Computed values

Li2MnSbSe4 (space group P2/m) by r²SCAN → mean Bader charge (Li) 0.90 e, mean Bader charge (Mn) 1.21 e, mean Bader charge (Sb) 1.14 e, mean Bader charge (Se) -1.04 e
C11H12N4 (space group C2/c) by r2SCAN+rVV10 → mean Bader charge (C) 0.39 e, mean Bader charge (H) 0.08 e, mean Bader charge (N) -1.32 e
YPdAs2 (space group P4/nmm, #129) by r²SCAN → mean Bader charge (Y) 1.75 e, mean Bader charge (Pd) -0.31 e, mean Bader charge (As) -0.72 e
NaNp5S8 (space group I-4) by r²SCAN → mean Bader charge (Na) 0.87 e, mean Bader charge (Np) 1.86 e, mean Bader charge (S) -1.27 e
La2Si2I (space group Imma, #74) by r2SCAN+rVV10 → mean Bader charge (La) 1.41 e, mean Bader charge (Si) -1.02 e, mean Bader charge (I) -0.77 e
TlAg2InTe4 (space group I-4, #82) by r2SCAN+rVV10 → mean Bader charge (Tl) 0.47 e, mean Bader charge (Ag) 0.14 e, mean Bader charge (In) 0.82 e, mean Bader charge (Te) -0.39 e
Cu4Au3Ga2 (space group C2/m) by r²SCAN → mean Bader charge (Cu) 0.13 e, mean Bader charge (Au) -0.51 e, mean Bader charge (Ga) 0.52 e
Ba5Co5O14 (space group C2, #5) by r2SCAN+U → mean Bader charge (Ba) 1.61 e, mean Bader charge (Co) 1.60 e, mean Bader charge (O) -1.15 e
La2Pt4GaSi3 (space group P-4m2) by r²SCAN → mean Bader charge (La) 1.65 e, mean Bader charge (Pt) -1.45 e, mean Bader charge (Ga) 0.49 e, mean Bader charge (Si) 0.67 e
CaMg2Ga10 (space group Fmmm, #69) by r²SCAN → mean Bader charge (Ca) 1.40 e, mean Bader charge (Mg) 1.52 e, mean Bader charge (Ga) -0.44 e
La2Am (space group R-3m, #166) by r²SCAN → mean Bader charge (La) 0.07 e, mean Bader charge (Am) -0.14 e
Mg3Pd4In4 (space group Immm, #71) by r²SCAN → mean Bader charge (Mg) 1.56 e, mean Bader charge (Pd) -1.37 e, mean Bader charge (In) 0.19 e